Crystal	System	Method	Remark	Result
amorphous Ga-Zn-O with Ga:Zn = 2:1	O atom (bonded to 2 Ga and 1 Zn; to 2 Ga and 2 Zn without the defect; 3.59 Å from the defect) at an O vacancy holding two H (charge 0; as two H on metals; the missing O was bonded to 2 Ga and 2 Zn; nearest metals Zn at 1.7 Å, Ga at 2.0 Å, Ga at 2.2 Å, Zn at 2.4 Å and Zn at 3.5 Å)	r2SCAN meta-GGA	such values missed their lab check; a learned potential made the glass	NQCC C_Q for ¹⁷O 5.35 MHz; η (EFG) 0.66
amorphous In-Ga oxide (In:Ga = 1:5)	O atom (bonded to 4 Ga; 3.76 Å from the defect) at an O vacancy (charge 0; the missing O was bonded to 3 Ga; nearest metals Ga at 1.4 Å, Ga at 1.7 Å, Ga at 2.8 Å, Ga at 3.1 Å and Ga at 3.3 Å)	LAK on r²SCAN geometries	such values missed their lab check; a learned potential made the glass; includes a lasting rearrangement of the glass	NQCC C_Q for ¹⁷O -2.05 MHz
amorphous Ga-Zn-O with Ga:Zn = 5:1	O atom (bonded to 3 Ga; 2.61 Å from the defect) at an O vacancy holding one H (charge -1; as H on metal; the missing O was bonded to 3 Ga; nearest metals Ga at 1.9 Å, Ga at 2.0 Å, Ga at 2.5 Å, Ga at 2.9 Å and Zn at 3.0 Å)	HSE06 on r²SCAN geometries	such values missed their lab check; a learned potential made the glass; metals trap two of the electrons; includes a lasting rearrangement of the glass; the sign means little, as η is near 1	NQCC C_Q for ¹⁷O 4.38 MHz
amorphous In-Ga-Zn oxide (In:Ga:Zn = 2:3:1)	O atom (bonded to 1 Ga and 2 Zn at 1.82 to 1.98 Å), defect-free, quenched sample 5	r²SCAN with semicore states	such values missed their lab check; a learned potential made the glass	NQCC C_Q for ¹⁷O 5.42 MHz